First-principles data

r2SCAN+D3(BJ) gives a neutral Zn-on-Te antisite in CaZnTeO5 in C2/c (32-atom host supercell, chemical potentials taken from the elemental phases) (remark: doubtful: the cell isn't fully relaxed) an E_form of 6.9 eV. DFT (r2SCAN) gives a (010) slab of Sr2ScSbO6 in P2_1/c (8.5 Å thick film) a conduction band minimum below the vacuum level of 3.6 eV. DFT (r2SCAN) gives a (100) slab of IrRh3 in I4/mmm (5.7 Å thick film) a computed electronic band gap of 0.0 eV. DFT (r2SCAN) gives a (101) slab of YRuSb2 in P4/nmm (11.8 Å thick film) a work function of 4.4 eV. SevenNet-0 (machine-learned potential) gives a (010) slab of CsPdTe in C2/m (4.6 Å thick film) a specific surface energy of 0.4 J/m2. HSE12s gives CoNi3Cu2 in P-3m1 an average DOS within approximately ±0.4 eV of the Fermi level of 0.227 states/eV per atom, a spin polarization around the Fermi energy of -9.59 % and a maximum local spin moment of 2.118 μB. DFT (r2SCAN) predicts that Ta substituting for Mo in IrMoO5 in Amm2 (1 of 4 replaced) (remark: doubtful: the average over energy may be far from the value at the Fermi level itself, and can even change the other way) has an average DOS within approximately ±0.4 eV of the Fermi level of 0.256 states/eV per atom. hybrid DFT (HSE06) gives a sheet of RhMn3Te8 in R-3m (1 layer) a total magnetic moment per atom of 0.7 Bohr magnetons per atom. DFT-PBEsol predicts that a neutral O interstitial in Rh3PtGa2 in P2/m (24-atom host supercell, chemical potentials taken from the elemental phases) has an E_form of 0.9 eV. DFT (r2SCAN) predicts that a (010) slab of LaAs2 in P2_1/c (3.4 Å thick film) (remark: doubtful) has a work function of 3.6 eV. MS-PBEl gives VPd5 in Cmmm an average DOS within approximately ±0.2 eV of the Fermi level of 1.023 states/eV per atom, a spin polarization around the Fermi energy of 37.82 % and a maximum local spin moment of 1.503 μB. DFT (LDA) gives a neutral Al-on-As antisite (site 4 of 4) in ordered Ga0.25Al0.75As in P3m1 (32 atoms per supercell) a maximum local spin moment of 0.000 μB. vdW-DF gives a (100) slab of BaCaCdPAs in Cmc2_1 (8.7 Å thick film) (remark: doubtful: it includes the strain energy of another functional's geometry) a specific surface energy of 0.9 J/m2. DFT (r2SCAN) gives a (100) slab of UFe4Sn2 in P4_2/mnm (10.6 Å thick film) (remark: doubtful: it includes the strain energy of another functional's geometry) a specific surface energy of 2.0 J/m2. DFT (r2SCAN) gives a (001) slab of CaIrP in P2_13 (12.3 Å thick film) an average DOS within approximately ±0.2 eV of the Fermi level of 0.469 states/eV per atom. PET-OMat-S (machine-learned potential) gives Hf6CrSn2 in P-62m an E_form of -0.2 eV/atom. hybrid DFT (HSE06) gives Ni substituting for Rh (site 1 of 2) in Rh2CoAl4 in P4/mmm (1 of 8 replaced) an average DOS within approximately ±0.4 eV of the Fermi level of 0.271 states/eV per atom, a spin polarization around the Fermi energy of 28.16 %, a net magnetic moment of the simulation cell (spin only) of 3.607 μB and a maximum local spin moment of 1.410 μB. r2SCAN+rVV10 predicts that a (100) slab of TiNi2Al5 in I4/mmm (3.9 Å thick film) has a specific surface energy of 2.1 J/m2. hybrid DFT (HSE06) predicts that a (11-20) slab of Ag2Cu5 in R-3m (5.3 Å thick film) has a computed electronic band gap of 0.0 eV. hybrid DFT (HSE06) predicts that AgAu3Sn2S4Te2 in P1 (remark: doubtful: it includes the strain energy of another functional's geometry) has a mixing energy relative to Ag2SnS2Te and Au2SnS2Te in the Cmc21 structure of 41.16 meV atom⁻¹. DFT (r2SCAN) gives Mg6S4TeSe in P1 (remark: doubtful) a harmonic mean of the directional hole effective masses of 0.719 m_0. DFT (r2SCAN) predicts that Ba2MgAsSb in Cmc21 has an E_form of -1.2 eV/atom. DFT (r2SCAN) predicts that a neutral Ne interstitial in Sc5Pd4Ge6 in C2/m (30-atom host supercell, chemical potentials taken from the elemental phases) has an E_form of 2.8 eV. HSE06+D3(BJ) predicts that Mg substituting for Bi (next to 3 S and 3 Te) in Bi3Sb3S4Te5 in P1 (1 of 6 replaced) has a substitution energy of -1.5 eV. optPBE-vdW gives SnTiS2Te2 in Imm2 an E_form of -0.7 eV/atom. DFT-PBEsol gives a (100) slab of Cu7Al3 in C2/m (19.2 Å thick film) an average DOS within approximately ±0.2 eV of the Fermi level of 0.309 states/eV per atom. optB88-vdW predicts that a neutral Sn-on-Ge antisite (next to 6 Se) in Sn2Ge2S3Se5 in P3m1 (36-atom host supercell, chemical potentials taken from the elemental phases) has an E_form of -0.6 eV. DFT (r2SCAN) predicts that Ni substituting for Au in NbAu2 in P6/mmm (1 of 18 replaced) has a substitution energy of -0.2 eV. hybrid DFT (HSE06) predicts that the (100) surface of InGa4Al in C2/m (10.2 Å film) (remark: doubtful: it includes the strain energy of another functional's geometry) has a specific surface energy of 0.5 J/m2. r2SCAN+D3(BJ) gives Sb2SSeTe in C2/m an average distance from Sb to its 6 nearest neighbors of 2.885 Å. DFT-PBEsol gives FeCo4Pt in P6/mmm a cell volume per atom of 12 A^3/atom. DFT (r2SCAN) gives a (100) slab of MgMnPd6 in I4mm (3.9 Å thick film) (remark: doubtful: it includes the strain energy of another functional's geometry) a specific surface energy of 1.6 J/m2.